First-principles data

compound	functional	remark	dissociation energy at 0 K [eV]
gas-phase dissociation ZrCl3(OEt)⁻ → ZrCl2(OEt)⁻ + Cl	ωB97M-V//ωB97X-D3(BJ)	not checked against measurements	5.07
the gas-phase dissociation PO2Cl⁻ → POCl⁻ + O	ωB97M-V//ωB97X-D3(BJ)	not checked against measurements	5.60
the gas-phase dissociation IrMe(CO)⁺ → Ir(CO)⁺ + CH3	ωB97M-V//ωB97X-D3(BJ)	not checked against measurements; unsure, as CCSD(T) disagrees; includes a large, rough spin-orbit shift	2.87
gas-phase dissociation BMe(OEt)⁺ → B(OEt)⁺ + CH3	ωB97M-V//ωB97X-D3(BJ)	not checked against measurements	5.69
gas-phase dissociation RhCp(CO)(N2)⁻ (in loosely held pieces) → RhCp(CO)⁻ + N2	ωB97M-V//ωB97X-D3(BJ)	not checked against measurements	0.07
gas-phase fragmentation of precursor ion Ti(SH)4⁺ to product ion Ti(SH)3⁺ and neutral SH	ωB97M-V//ωB97X-D3(BJ)	not checked against measurements	1.72
gas-phase dissociation BMe2(OAc)⁻ → BMe(OAc)⁻ + CH3	ωB97M-V//ωB97X-D3(BJ)	not checked against measurements; the ion is at best metastable; a dipole-bound anion wouldn't show in this basis	2.47
gas-phase dissociation SiMe2(OiPr)⁻ → SiMe(OiPr) + CH3⁻	ωB97M-V//ωB97X-D3(BJ)	not checked against measurements	3.08
breakup of free NF2Cl⁻ (a cluster of weakly interacting fragments) into the NF2⁻ anion and neutral Cl	ωB97M-V//ωB97X-D3(BJ)	not checked against measurements	2.68
gas-phase dissociation As(CF3)2⁺ (rearranged) → As(CF3) + CF3⁺	ωB97M-V//ωB97X-D3(BJ)	not checked against measurements	2.51
gas-phase dissociation As(NMe2)⁺ → As + NMe2⁺	ωB97M-V//ωB97X-D3(BJ)	not checked against measurements; a ground state's spin is unsure; the ion is taken intact, though it has a lower isomer	4.19
reaction MoF5Cl⁺(g) → MoF4Cl⁺(g) + F(g)	ωB97M-V//ωB97X-D3(BJ)	not checked against measurements	1.69
the gas-phase dissociation InH2(NEtMe)⁻ → InH(NEtMe)⁻ + H	ωB97M-V//ωB97X-D3(BJ)	not checked against measurements	1.87
gas-phase dissociation AlH2(vinyl)⁺ → AlH(vinyl)⁺ + H	ωB97M-V//ωB97X-D3(BJ)	not checked against measurements	0.88
gas-phase reaction PtF4⁻ → PtF3 + F⁻	ωB97M-V//ωB97X-D3(BJ)	not checked against measurements	4.87
gas-phase dissociation GeCp(OH)⁻ (rearranged) → Ge(OH)⁻ + Cp	ωB97M-V//ωB97X-D3(BJ)	not checked against measurements	2.51